Computed values

crystal, symmetry, system, functional, remark, result
monoclinic HfO2, P21/c, "Ca on Hf's site next to interstitial H, net spin 0 μB at charge +1 and 1 μB at charge 0, in a metastable form at charge 0", HISS, "one charge is never the lowest (negative U); the carrier changes its orbital on the way; one vibration describes it poorly; from an extrapolated curve; such barriers missed their lab check, and real ones can be far lower", classical capture barrier from the configuration-coordinate curves (electron capture at charge +1) 0.00 eV; Marcus capture barrier (electron capture at charge +1) 0.02 eV
diamond cubic silicon, "Fd-3m, no. 227", "oxygen–aluminum defect pair (O_i–Al_Si), net magnetization 0 μB (q = +1), 1 μB (q = 0)", DD-r2SCAN, "one charge is never the lowest (negative U); one vibration describes it poorly; from an extrapolated curve; such barriers missed their lab check, and real ones can be far lower", classical capture barrier from the configuration-coordinate curves (electron capture at charge +1) 0.00 eV; Marcus capture barrier (electron capture at charge +1) 0.01 eV; Marcus capture barrier (hole capture at charge 0) 0.13 eV